Computed values

[N12-SX] Cs2MoOBr5 (I4mm, no. 107), -1.5% isotropic strain within the (001) plane: total magnetic moment per atom = 0.11 μB per atom
[PBEsol+SOC] Mn3Pt (Pm-3m, no. 221), +1% isotropic strain within the (110) plane (remark: doubtful): total magnetic moment per atom = 0.48 μB per atom
[HSE06] InGeCrF6 (P3, no. 143), fixed InSnCrF6 cell: total magnetic moment per atom = 0.33 μB per atom
[PBEsol] K2NiF4-type Sr2MnO4, +2.4% biaxial strain parallel to (100), zero out-of-plane strain (remark: not the ground state): total magnetic moment per atom = 0.43 μB per atom
[r2SCAN] WV2C3 (Amm2, no. 38): total magnetic moment per atom = 0.23 μB per atom
[rVV10] HfV2S3Se3 (P3m1): total magnetic moment per atom = 0.23 μB per atom
[mBEEF] PdFeOTe (P4/nmm, no. 129), at a pressure of 4.5 GPa (remark: doubtful: it relaxed to a cell whose proportions differ from the given one's by over 8%): total magnetic moment per atom = 1.08 μB per atom
[r2SCAN] ReFe2In (Fm-3m, no. 225): total magnetic moment per atom = 1.40 μB per atom
[AM05] Ba2LuFeO6 (Fm-3m, no. 225) (remark: not the ground state): total magnetic moment per atom = 0.30 μB per atom
[EV93] Sr2MnSeO6 (I4/m) (remark: not the ground state): total magnetic moment per atom = 0.30 μB per atom
[HSE06] Cu2CoSiS4 (I-42m) (remark: not the ground state): total magnetic moment per atom = 0.38 μB per atom
[rev-vdW-DF2] Ru2Si3 (I4/mmm, no. 139): total magnetic moment per atom = 0.15 μB per atom
[optB86b-vdW+U] GdYMn2Fe2Si4 (C222): total magnetic moment per atom = 1.25 μB per atom
[HSE06] tau-MnAl: total magnetic moment per atom = 1.84 μB per atom
[r2SCAN] Gd2Si2O7 (C2/m, no. 12): total magnetic moment per atom = 1.27 μB per atom
[MS1] Mn2GaC (P63/mmc, no. 194), fixed Mo2GaC cell: total magnetic moment per atom = 1.35 μB per atom
[r2SCAN+rVV10] LaCo3Pd2 (Cmmm, no. 65), -1% axial strain in the [010] direction: total magnetic moment per atom = 0.84 μB per atom
[HSE06] NbWMoO9 (P3m1, no. 156): total magnetic moment per atom = 0.08 μB per atom
[PBEsol] MnFe2Co3 (P4/mmm, no. 123), +2.4% biaxial strain parallel to (110), zero out-of-plane strain: total magnetic moment per atom = 2.29 μB per atom
[HSE06] PtNi2 (Cmcm, no. 63): total magnetic moment per atom = 0.74 μB per atom
[LDA] Co2FeZn (P4/mmm, no. 123): total magnetic moment per atom = 1.26 μB per atom
[LDA] IrCo2Al3 (P4/mmm, no. 123): total magnetic moment per atom = 0.00 μB per atom
[optB86b-vdW] Ruddlesden-Popper Sr3Fe2O6 (I4/mmm) (remark: not the ground state): total magnetic moment per atom = 0.76 μB per atom
[PBEsol] Fe5Ga (Cmmm, no. 65): total magnetic moment per atom = 1.78 μB per atom
[r2SCAN] Sr2TiGaN (P4/mmm, no. 123): total magnetic moment per atom = 0.22 μB per atom
[PBEsol] FeCo2Ga (Fm-3m), +1.5% uniaxial strain along [111], other dimensions held: total magnetic moment per atom = 1.25 μB per atom; vs experiment: unstrained FeCo2Ga (Fm-3m): saturation moment per atom = 1.29 μB (at 4.2 or 5 K)
[HSE06] Cd2MnI6 (P-31m, no. 162): total magnetic moment per atom = 0.56 μB per atom
[HSE06] Eu2PdCuP2 (P-6m2, no. 187), fixed Ca2PdCuP2 cell: total magnetic moment per atom = 2.30 μB per atom
[PBEsol] ZnVO3 (Cmcm, no. 63): total magnetic moment per atom = 0.20 μB per atom
[PBEsol] SrMn2P2 (P-3m1, no. 164): total magnetic moment per atom = 0.69 μB per atom
[LDA] TaNiP (P63/mmc, no. 194), fixed HfNiP cell: total magnetic moment per atom = 0.00 μB per atom
[optB86b-vdW] NaNiO2 (P21/c, no. 14): total magnetic moment per atom = 0.25 μB per atom